[HSE06 + one-dimensional multiphonon theory] cubic GaAs, (C_As–V_As) defect complex, total spin moment of 0 μB in the 0 charge state and 1 μB in the -1 charge state, with a metastable structure in the 0 charge state (remark: one charge is never the lowest (negative U); such values missed their lab check badly, and real capture can be far faster): direct multiphonon electron capture cross-section at 300 K, charge state 0 = 1.1e-15 cm², direct multiphonon electron capture cross-section at 150 K, charge state 0 = 6.9e-16 cm², direct multiphonon electron capture cross-section at 450 K, charge state 0 = 1.1e-15 cm², Cn (300 K, direct multiphonon capture, defect charge q = 0 before capture) = 5.1e-08 cm³/s, thermal activation energy of σn near 300 K, electron capture at q = 0 = 0.00 eV
[r2SCAN + one-dimensional multiphonon theory with HSE06 coupling] alpha-quartz SiO₂ (P3₂21), (Ge_Si–Naᵢ) defect complex, total spin moment of 1 μB in the 0 charge state and 0 μB in the -1 charge state, with a metastable structure in the 0 charge state (remark: it has rearranged away from the named sites; one charge is never the lowest (negative U); such values missed their lab check badly, and real capture can be far faster): direct multiphonon electron capture cross-section at 300 K, charge state 0 = 7.9e-21 cm²
[r2SCAN + one-dimensional multiphonon theory with HSE06 coupling] InGaZnO₄ (indium gallium zinc oxide) (P2/m), (Al_Zn–V_In) defect complex, ordered cation arrangement, at the In site with 6 O nearest neighbours, mean distance 2.19 Å, net magnetization 1 μB in charge state -1 and 0 μB in charge state -2 (remark: such values missed their lab check badly, and real capture can be far faster): direct multiphonon electron capture cross-section at 300 K, charge state -1 = 4.7e-19 cm²
[HSE06 + one-dimensional multiphonon theory] beta-Si₃N₄, (Mg_Si–Si_N) defect complex, N site surrounded by 3 Si atoms averaging 1.74 Å away, m_tot(q = -1) = 0 μB, m_tot(q = -2) = 1 μB, q = -1 not in its ground-state configuration (remark: from an extrapolated curve; depends on where the coupling is taken; such values missed their lab check badly, and real capture can be far faster): direct multiphonon electron capture cross-section at 300 K, charge state -1 = 2.2e-18 cm², direct multiphonon electron capture cross-section at 150 K, charge state -1 = 3e-19 cm², direct multiphonon electron capture cross-section at 450 K, charge state -1 = 5.5e-18 cm², Cn (300 K, direct multiphonon capture, defect charge q = -1 before capture) = 3e-11 cm³/s, thermal activation energy of σn near 300 K, electron capture at q = -1 = 0.06 eV
[HISS + one-dimensional multiphonon theory with HSE06 coupling] wurtzite GaN, (Ge_Ga–V_Ga) defect complex, total spin moment of 1 μB in the -1 charge state and 0 μB in the -2 charge state (remark: such values missed their lab check badly, and real capture can be far faster): direct multiphonon electron capture cross-section at 300 K, charge state -1 = 4.1e-21 cm²
[HSE06 + one-dimensional multiphonon theory] 4H-SiC (P6₃mc), (Si_C–Hᵢ) defect complex, quasi-cubic (k) C site, total magnetic moment 1 μB for q = 0 and 0 μB for q = -1, metastable configuration for q = 0 (remark: one charge is never the lowest (negative U); other routes probably dominate; such values missed their lab check badly, and real capture can be far faster): direct multiphonon electron capture cross-section at 300 K, charge state 0 = 9.5e-23 cm², direct multiphonon electron capture cross-section at 150 K, charge state 0 = 5.5e-23 cm², direct multiphonon electron capture cross-section at 450 K, charge state 0 = 2.8e-22 cm², Cn (300 K, direct multiphonon capture, defect charge q = 0 before capture) = 1.9e-15 cm³/s, thermal activation energy of σn near 300 K, electron capture at q = 0 = 0.05 eV, hole capture cross section by direct multiphonon emission at 300 K for the defect in charge state -1 = 1.2e-20 cm²
[r2SCAN + one-dimensional multiphonon theory with HSE06 coupling] beta-Ga2O3 (C2/m), Ca on Ga's site next to a vacancy of Ga, on the Ga site with 4 O neighbours at a mean 1.84 Å and the Ga site with 6 O neighbours at a mean 2.00 Å, net spin 0 μB at charge -2 and 1 μB at charge -3, in a metastable form at charge -2 (remark: one charge is never the lowest (negative U); may be a broken-symmetry spin state; the pair isn't bound at some charges; an unsure charge correction; the host also self-traps holes; from an extrapolated curve; other routes probably dominate; near or past the s-wave limit, so it only shows fast capture; such values missed their lab check badly, and real capture can be far faster): hole capture cross section by direct multiphonon emission at 300 K for the defect in charge state -3 = 6.4e-14 cm²
[DD-r2SCAN + one-dimensional multiphonon theory with HSE06 coupling] diamond cubic Si (Fd-3m), Sn on Si's site next to interstitial N, net spin 0 μB at charge +1 and 1 μB at charge 0 (remark: from an extrapolated curve; other routes probably dominate; such values missed their lab check badly, and real capture can be far faster): direct multiphonon electron capture cross-section at 300 K, charge state +1 = 2e-20 cm²
[r2SCAN + one-dimensional multiphonon theory with HSE06 coupling] bixbyite In2O3 (Ia-3), Ru on In's site, on the In site with 6 O neighbours at a mean 2.18 Å, net spin 2 μB at charge +1 and 1 μB at charge 0 (remark: a real capture probably passes through an excited state; one charge would lose its carrier to a band; the host also self-traps holes; from an extrapolated curve; other routes probably dominate; such values missed their lab check badly, and real capture can be far faster): hole capture cross section by direct multiphonon emission at 300 K for the defect in charge state 0 = 4.6e-22 cm²
[r2SCAN + one-dimensional multiphonon theory with HSE06 coupling] baddeleyite-type HfO₂, Niᵢ center, total spin moment of 0 μB in the +2 charge state and 1 μB in the +1 charge state (remark: from an extrapolated curve; other routes probably dominate; depends on where the coupling is taken; such values missed their lab check badly, and real capture can be far faster): direct multiphonon electron capture cross-section at 300 K, charge state +2 = 1.9e-21 cm²
[HISS + one-dimensional multiphonon theory with HSE06 coupling] zinc-blende ZnS (F-43m), Pb on Zn's site, net spin 0 μB at charge +2 and 1 μB at charge +1 (remark: other routes probably dominate; such values missed their lab check badly, and real capture can be far faster): hole capture cross section by direct multiphonon emission at 300 K for the defect in charge state +1 = 4.1e-22 cm²
[r2SCAN + one-dimensional multiphonon theory with HSE06 coupling] rutile TiO₂ (P4₂/mnm), Hg_Ti center, total spin moment of 1 μB in the -1 charge state and 0 μB in the -2 charge state (remark: one charge is never the lowest (negative U); depends on the cell's size; the host also self-traps holes; other routes probably dominate; such values missed their lab check badly, and real capture can be far faster): hole capture cross section by direct multiphonon emission at 300 K for the defect in charge state -2 = 9.7e-19 cm²
[HSE06 + one-dimensional multiphonon theory] corundum (Al₂O₃), Sc_Al center, total spin moment of 1 μB in the +1 charge state and 0 μB in the 0 charge state (remark: from an extrapolated curve; such values missed their lab check badly, and real capture can be far faster): hole capture cross section by direct multiphonon emission at 300 K for the defect in charge state 0 = 2.1e-18 cm², hole capture cross section by direct multiphonon emission at 150 K for the defect in charge state 0 = 2e-19 cm², hole capture cross section by direct multiphonon emission at 450 K for the defect in charge state 0 = 1.1e-17 cm², direct multiphonon rate coefficient for hole capture at T = 300 K into the defect with initial charge q = 0 = 1.7e-11 cm³/s, thermal activation energy of σp near 300 K, hole capture by the defect in charge state 0 = 0.11 eV
[r2SCAN + one-dimensional multiphonon theory with HSE06 coupling] zinc-blende InP (F-43m), interstitial In, net spin 1 μB at charge +2 and 0 μB at charge +1 (remark: other routes probably dominate; such values missed their lab check badly, and real capture can be far faster): direct multiphonon electron capture cross-section at 300 K, charge state +2 = 1.4e-15 cm², hole capture cross section by direct multiphonon emission at 300 K for the defect in charge state +1 = 1.3e-21 cm²
[HISS + one-dimensional multiphonon theory with HSE06 coupling] HfZrO₄ (hafnium zirconium oxide) (Pc), (V_O–Hᵢ) defect complex, O site, 1 Hf + 2 Zr neighbours at a mean 2.11 Å, net moment 0 μB at charge +1 and 1 μB at charge 0 (remark: one charge is never the lowest (negative U); near or past the s-wave limit, so it only shows fast capture; such values missed their lab check badly, and real capture can be far faster): direct multiphonon electron capture cross-section at 300 K, charge state +1 = 2.1e-13 cm²
[DD-r2SCAN + one-dimensional multiphonon theory with HSE06 coupling] zinc-blende CdTe (F4̄3m), Mo_Cd center, total spin moment of 2 μB in the +2 charge state and 3 μB in the +1 charge state (remark: from an extrapolated curve; such values missed their lab check badly, and real capture can be far faster): hole capture cross section by direct multiphonon emission at 300 K for the defect in charge state +1 = 4.6e-16 cm²
[r2SCAN + one-dimensional multiphonon theory with HSE06 coupling] wurtzite AlN (P63mc), O on N's site next to interstitial H, net spin 1 μB at charge +1 and 0 μB at charge 0 (remark: one charge is never the lowest (negative U); such values missed their lab check badly, and real capture can be far faster): hole capture cross section by direct multiphonon emission at 300 K for the defect in charge state 0 = 2.6e-15 cm²